amorphous Ni55W45 with one Ni atom replaced by W (arithmetic mean over sites) was studied in RPBE on r2SCAN geometries (remark: not checked against measurements; a learned potential made the glass), where its E_f of the substitutional defect relative to bulk W and bulk Ni equals 0.63 eV.

An O atom (bonded to 2 Ga and 2 Zn; to 2 Ga and 1 Zn without the defect; 3.27 Å from the defect) at an O vacancy (charge 0; the missing O was bonded to 2 Ga and 2 Zn; nearest metals Ga at 1.5 Å, Ga at 1.6 Å, Zn at 2.5 Å, Zn at 2.8 Å and Zn at 3.3 Å) in amorphous mixed oxide of indium, gallium and zinc in the atomic proportions 1:1:4 was studied in HSE06 on r2SCAN geometries (remark: such values missed their lab check; a learned potential made the glass; includes a lasting rearrangement of the glass), where its C_Q(¹⁷O) equals 4.09 MHz.

Within r2SCAN on HSE06 geometries, S at the O position in monoclinic ZrO2 (charge +3, spin 1/2, on the O site with 3 Zr at a mean 2.09 Å, about C1 symmetry, nucleus: O with 3 Zr at 2.11 to 2.27 Å and 1 S at 2.20 Å, 2.2 Å from the atom with the most spin) (remark: this charge is never the stable one) is found to have a ¹⁷O quadrupole coupling constant of -3.38 MHz and an integrated spin magnetization in the atom's Voronoi volume of 0.127 electrons.

Within HSE06 on r2SCAN geometries, amorphous La2O3 with one added Sn atom (energetically preferred site of each cell, arithmetic mean over cells) (remark: not checked against measurements; a learned potential made the glass; this method may prefer other sites) is found to have a transition level (4+/2+) above Ev of 2.08 eV and a transition level (2+/0) above Ev of 3.67 eV.

Within r2SCAN on r2SCAN+rVV10 geometries, the reaction In-O + HF → In-F + H-O of one molecule with one In-O bond in glassy InGaZnO4 (at one typical 2.26 Å bond of the attacked InO6 unit, leaving-group O attached to 2 Zn and 2 In, its other bonds at 90°, 99° and 132° to this one) (remark: the same calculation in r2SCAN+rVV10 missed its lab check on reaction energies; a learned potential made the glass; other bonds change too; the search is unsure in glasses with a metal; the molecule falls apart with no barrier) is found to have a reaction energy ΔE referenced to the isolated molecule and the bare glass, negative if favorable of 0.35 eV.

Ca diffusion by exchange with a vacancy in Ru2Al3 in I4/mmm (occupying the Ru lattice site, associated with a missing Ru atom) was studied in optB86b-vdW on r2SCAN geometries (remark: not checked against measurements), where its solute–vacancy binding energy (positive = attractive) equals 1.29 eV.

a nitrogen dangling bond with three Ga neighbours plus an added H atom, near the interface of Si3N4 grown on the polar faces of GaN (1.0 Å inside GaN from interface 2, Si3N4/GaN on the (000-1) N face) was studied in HISS (remark: one site in one model; the defect moves or rebonds away from this site; a lower structure may be missing; not checked against measurements), where its hydrogen binding energy referenced to the isolated atom (Fermi energy at the center of the GaN bandgap, positive if favorable) equals 3.64 eV and its H binding energy Eb (free-atom reference, positive if bound, EF at the GaN CBM) equals 1.61 eV.

the aqueous cleavage of the Zr-O bond of Zr(OH)3-OZr(OH)3 (a cluster model of ZrO2) by acid hydrolysis with H3O⁺ (6 further explicit waters, etchant at 1 mol/L, hydrolysis) was studied in ωB97M-V/SMD//B3LYP-D4 (remark: this method missed its lab check; includes the metal's uptake of water; the metal may hold too few waters; forms with a further bridge, which can be much lower, were left out), where its ΔG(separated reactants → reactant complex) at 25 °C equals -138.9 kJ/mol, its Gibbs energy of the transition state relative to the separated reactants (Zr-O forms and Zr-O breaks, 25 °C) equals -75.7 kJ/mol and its G(product complex) − G(separated reactants) at 25 °C equals -108.3 kJ/mol.